First-principles data

At the DFT (PBEsol) level, cubic NiAg$_{3}$ (No. 221) (remark: doubtful) shows a density of states within about 0.2 eV of the Fermi level of 0.563 states/eV per atom.